compound, space group, case, method, remark, result
adlayer of MoCp on Si-terminated hexagonal MoSi2(10-11), -, simulation cell of 1.78 nm² in the surface plane, rev-vdW-DF2, "not checked against measurements; the surface itself rearranges; at best metastable in rev-vdW-DF2; may be far too high, as forms that rebuild the surface were set aside", "average formation energy per adsorbate at a coverage of 5.6 nm⁻², relative to bulk Mo and gas-phase CH4 and H2 5.91 eV"
Si dangling bond back-bonded to three Si atoms near the interface of a Si(001)/SiO2/Hf0.5Zr0.5O2 stack, -, "0.6 Å into the Si from interface 1, the upper (001) face of Si against SiO2, Fermi level at the VBM of Si, against H2 molecules", HSE06, one site in one model; not checked against measurements, "defect formation energy from the H-passivated site, charge state +1 1.19 eV; defect formation energy from the H-passivated site, charge state 0 1.18 eV; defect formation energy from the H-passivated site, charge state -1 2.00 eV"
the gas-phase reaction Al(CH3CH(CH3)O)(CH3)2 + Si(OH)2(OSiH3)2 → Al(OSi(OH)(OSiH3)2)(CH3)2 + CH3CH(CH3)OH, -, second reactant: a molecular model of a geminal silanol; surface modeled: silica, ωB97X-D3(BJ), "the pair has a much lower bound form, so the molecule may stay on the site instead; the new group bends back onto the metal, which a surface may not allow", entropy of reaction at 298 K and 1 bar -40.9 J/(mol K); ZPE contribution to the enthalpy of reaction 4.7 kJ/mol
the reaction SiN(CH3)2* + H* → HN(CH3)2* + Si* on Si-terminated C49-TiSi2(021) (axes a < c < b), -, -, r2SCAN+rVV10//rev-vdW-DF2, not checked against measurements, reaction energy for separately adsorbed reactants and products 0.44 eV
pristine Mo(110), -, "reaction Mo(C6H6)2 → C12H11Mo* + H* (by C-H scission), lateral cell area: 1.12 nm²", r2SCAN+rVV10, this method missed its lab check on barriers; a structure isn't fully relaxed; crowded by its periodic images, transition-state energy relative to the separated reactants -3.35 eV
pristine Pt(111), -, "one impact of a neutral 6.8 eV Xe atom, approach at 45° from perpendicular, extrapolated incoming path passing two first-layer Pt atoms at 0.44 and 1.89 Å, target temperature 0 K, depth increasing inward from the highest host atom", r2SCAN molecular dynamics, "one trajectory, not a mean", E_kin of the slab at 130.1 fs 0.97 eV; E_kin of the slab at 136.1 fs 1.33 eV; E_kin of the slab at 194.8 fs 1.21 eV; E_kin of the slab at 222.9 fs 1.13 eV; E_kin of the slab at 251 fs 0.86 eV; E_kin of the slab at 307.3 fs 1.27 eV
TaC(100)-supported Ta_6 cluster (bare support), -, "most stable structure located, not reacted with the substrate", RPBE, "the same calculation in r2SCAN+rVV10 missed its lab check; a larger cell may hold a lower, longer shape", binding energy per atom relative to isolated adatoms (positive = bound) 1.80 eV; energy cost of splitting off one atom as an isolated adatom 2.56 eV; energy per metal atom referenced to the bulk phase of the metal 1.19 eV; binding energy per atom relative to free atoms (positive = bound) 6.29 eV; dissociation energy into adsorbed 4-atom and 2-atom clusters 2.02 eV
a-In–Ga–Zn–O with cation ratio In:Ga:Zn = 1:1:4, -, "O atom (bonded to 1 In and 3 Zn; 2.70 Å from the defect) at an O vacancy holding one H (charge -1; as H on metal; the missing O was bonded to 1 Ga and 3 Zn; nearest metals Ga at 1.7 Å, Zn at 2.0 Å, Zn at 2.5 Å, Zn at 2.6 Å and Zn at 3.3 Å)", HSE06 on r2SCAN geometries, "such values missed their lab check; a learned potential made the glass; it may ionize in a larger cell; metals trap two of the electrons, and in HSE06 such forms are almost never as stable as charge +1; includes a lasting rearrangement of the glass", C_Q(¹⁷O) 4.45 MHz
adsorbed CH3C(C)CHC(CH)CH3 on Ru(0001), -, -, r2SCAN+rVV10//rev-vdW-DF2, the same calculation in rev-vdW-DF2 missed its lab check, reaction energy of formation from gaseous CH4 and gaseous H2 4.95 eV
Ag, Fm-3m, F_i center, PBEsol, not checked against measurements, defect formation energy relative to the lowest-energy F site 0.61 eV
gas-phase reaction S(NEt2)2 → SH(NEt2) + EtN=CHMe, -, -, transition-state theory on ωB97M-V//PBE0-D3(BJ), "not checked against measurements; unsure, as CCSD(T) disagrees", log10 k∞ (s⁻¹) at 200 °C -12.6; log10 k∞ (s⁻¹) at 300 °C -8.1; log10 k∞ (s⁻¹) at 400 °C -4.9
*CHCHCO → *CHCHC + *O over Rh(211), -, -, rev-vdW-DF2, -, "breaking C-O bond distance at the TS 1.95 Å; rigid-slab imaginary frequency at the first-order saddle point, given as a positive number 399 1/cm; net adsorbate charge at the transition state from Bader analysis -1.04 e; ZPVE correction to the forward barrier height -0.06 eV"
gaseous SiF3I, -, -, PBE0-D3(BJ), -, R(Si-F) 1.57 Å; R(Si-I) 2.38 Å
monoclinic Ga2O3, -, "(C_O–V_O) defect complex, spin-1/2 complex with charge +1 and roughly Cs symmetry, on one O site with 3 bonds to Ga averaging 1.91 Å and another with 4 averaging 2.01 Å", PBEsol on HSE06 geometries, this charge is never the stable one, total carbon spin population 0.79 electrons; total gallium spin population 0.05 electrons; total oxygen spin population 0.17 electrons
Ru_Pd in free-standing monolayer penta-PdSe2, -, -, rev-vdW-DF2, -, favored charge state with the Fermi energy at the gap centre 0.00 e
BPSG with an atomic ratio B:P:Si = 3:2:14 (modeled as Si28B6P4O75), -, "one H2O molecule, lowest-energy site in one cell, centered 1.93 Å from the nearest atom of the pristine glass, shortest contact H–O 1.36 Å", rev-vdW-DF2 on r2SCAN+rVV10 geometries, not checked against measurements; the glass is a bond-switching model, "incorporation energy E_inc (free-gas reference, negative means bound) -0.55 eV"
ZrF3(CO)⁺ formation from gas-phase ZrF4(CO) (e⁻ + ZrF4(CO) → ZrF3(CO)⁺ + F + 2e⁻), -, -, PBE0-D3(BJ)//ωB97X-D3(BJ), not checked against measurements, minimum energy thermochemically required for the reaction at 0 K 13.48 eV
Si0.5Ge0.5(100)-2×1 with one Cl saturating the dangling bond of each dimer atom, -, "etch step (*Ge)2(*GeCl)SiCl + HCl(g) → (*Ge)2SiCl2 + *GeHCl (HCl breaking the Si-Ge dimer bond), Si site with initial bond lengths Si-Cl 2.04 Å and Si-Ge 2.38, 2.39, 2.46 Å, breaking the 2.46 Å bond, 1.22 nm² cell", r2SCAN+rVV10, "its k-points omit Γ, so the gap may be too wide; one random arrangement of the alloy", highest occupied level of the slab relative to the vacuum level before reaction -6.30 eV; vacuum-aligned LUMO level of the starting slab -4.82 eV
SiH4 adsorbed on bare monoclinic WO3(001), -, "coverage 0.92 per nm², reacted: split into SiH3 (on O) and H (on O), 1 Si-H bond opened", RPBE-D3//r2SCAN+rVV10, "not checked against measurements; electrons probably enter the slab's conduction band, so it's sensitive to the cell and method; other products may be lower", "energy of reactive adsorption from the gas phase, negative for exothermic adsorption -1.29 eV"
surface decomposition of AlH(CH3)Cl* to Al(CH3)Cl* + H* on the Al termination of θ-CuAl2(001), -, -, RPBE//rev-vdW-DF2, -, "E_TS − E_IS, with the adsorbed reactant as initial state 0.49 eV; E_a,app (from the gas-phase reactant) -0.69 eV"
α-cristobalite SiO2(101) surface with 2.4 OSi(CH3)3 and 2.4 OH groups per nm², -, "surface C atom (bonded to 3 H, and to B of the adsorbate; 1.1 Å below the adsorbate-free surface's top heavy atom) beside reacted BCl3 (split into CH3BCl2 (with CH3 from the slab, with no bond to the surface) and Cl (on Si)), areal coverage of 0.61 per square nanometer", r2SCAN ΔSCF on r2SCAN+rVV10 geometries, "its lab check passed, but had no case like this; one of several forms of this termination; other products may be lower", "E_B(C 1s) (adsorbate-free surface E_vac = 0, calibrated to one experimental line) 288.86 eV"
bare Cu(111), -, "surface Cu atom (bonded to 9 Cu, and to In of the adsorbate; level with the adsorbate-free surface's top heavy atom; one of 3 alike) beside intact adsorbed InMe3, coverage 1.14 per nm²", r2SCAN ΔSCF on r2SCAN+rVV10 geometries, "its lab check passed, but had no case like this; at best metastable, as a reacted form is lower", "E_B(Cu 2p3/2) (E_F = 0, calibrated to one experimental line) 932.64 eV; Cu 2p3/2 relative binding energy (substrate line set to zero) -0.16 eV; Cu 2p3/2 XPS shift due to initial-state effects, measured from the substrate's own peak -0.23 eV; Cu 2p3/2 final-state shift vs. the substrate line 0.07 eV"
zinc-blende InAs, F-43m, Mg on In's site, r2SCAN+rVV10, -, magnesium Bader net charge at a total defect charge of -1 1.59 e
low-density a-InGaZnO4 (ρ = 4.75 g/cm³), -, "O atom (bonded to 2 In and 1 Zn; to 3 In without the defect; 2.48 Å from the defect) at interstitial H (charge -1; as a hydroxyl; nearest metals Ga at 2.4 Å, In at 2.5 Å, Zn at 2.7 Å, In at 2.9 Å and In at 3.0 Å)", LAK on r2SCAN geometries, "such values missed their lab check; a learned potential made the glass; metals trap two of the electrons, and in HSE06 such forms are almost never as stable as charge +1", C_Q(¹⁷O) 4.59 MHz
"P21/c ZrO2 with 9.38% of the cations replaced by Ca, charge-balanced by O vacancies at 4.69% site concentration", -, "zero stress, one Zr29Ca3O61 special quasirandom structure (SQS)", HSE06 on r2SCAN+rVV10 geometries, not checked against measurements, calculated band gap (counting any defect levels) 5.16 eV
Si3N4/Al0.25Ga0.75N (polar faces), -, Si atom (bonded to 4 N at 1.66 to 1.78 Å; 2.2 Å from the defect's centre; 2.7 Å into the amorphous Si3N4 from the interface at the N face (000-1) of Al0.25Ga0.75N) at an N vacancy (charge +3; 2.3 Å into the amorphous Si3N4 from the interface at the N face (000-1) of Al0.25Ga0.75N) in a stack, HSE06 ΔSCF, atoms' shifts narrowly missed their lab check; one small model of the interface; includes a wider rearrangement of the stack; the frozen core made Si's shifts 12% too large in test molecules, ΔE_B(Si 2p) referenced to the average line position inside the a-Si3N4 layer without the defect 0.97 eV
BeO, P63mc, I_2 stacking fault on (0001), r2SCAN, -, "normal displacement across the fault (positive for expansion) 0.011 Å; potential energy offset for electrons across the fault, cation-face side minus anion-face side -0.266 eV"
La-doped wurtzite AlN with La on 8.33% of cation sites, -, "(0001) film, +2% biaxial strain, Al44La4N48 SQS cell, homogeneous polarization switching via the h-BN-like structure", LDA, the same calculation in r2SCAN+rVV10 missed its lab check; real films switch at far lower fields, "E_c,int from the path's maximum slope, forward direction 26.2 MV/cm; intrinsic coercive field from max. dE/dP along the path, backward switching 25.6 MV/cm"
L10 PdZn, P4/mmm, -, LAK, not checked against measurements, "combined area of the spin-up and spin-down Fermi surfaces 28.0 Å⁻²; average Fermi velocity 12.4 ×10⁵ m/s; g(E_F), electronic density of states per atom at the Fermi level 0.204 states/(eV atom)"
gaseous ZnCl(NC4H8)⁻, -, "doublet, anion of: chloro(pyrrolidino)zinc", ωB97X-D3(BJ), -, R_Zn–Cl 2.300 Å; R_Zn–N 1.925 Å; ∠Cl–Zn–N 114 degrees
RuCl2(CO)* → RuCl(CO)* + Cl* step on ruthenium/silicon-terminated CsCl-type RuSi(110), -, -, harmonic transition-state theory on optB88-vdW//rev-vdW-DF2, the same calculation in rev-vdW-DF2 missed its lab check on barriers; the saddle has no imaginary mode on a rigid slab, "log10 of the forward rate constant in s⁻¹ at 200 °C 11.2; log10 of the forward rate constant in s⁻¹ at 300 °C 11.5; log10 of the forward rate constant in s⁻¹ at 400 °C 11.7; log10(k_rev/s⁻¹) at 300 °C, per site at unit coverages 11.6"
bare (0001)-oriented α-Al2O3 substrate, -, "ordered monolayer of the carboxylic acid C7H6O2 (R-COOH → RCOO* + H*, R = phenyl, H* on a surface anion), 3.41 molecules/nm², 2 per cell", BEEF-vdW on rev-vdW-DF2 geometries, this kind of calculation missed its lab check; such changes were mostly too negative, "change in work function after coating, taken as the vacuum-level step with band bending neglected -1.20 eV"